InGaZnO4 (amorphous, low density, 4.75 g/cm³), O atom (bonded to 1 In, 1 Ga and 2 Zn; 2.73 Å from the defect) at an O vacancy holding one H (charge +1; as H on metal; the missing O was bonded to 1 In, 2 Ga and 1 Zn; nearest metals Ga at 1.9 Å, Ga at 2.2 Å, In at 2.3 Å, Zn at 2.5 Å and Ga at 3.0 Å) by r²SCAN (remark: not checked against measurements; a learned potential made the glass; without the cell's charged background, about 0.2 eV higher per unit of positive charge; with the core hole its sign may differ) => initial-state contribution to the O 1s binding energy shift from the average over O atoms in the defect-free film 0.95 eV, ΔE_B(O 1s, initial state) with respect to the same site in the defect-free cell 0.24 eV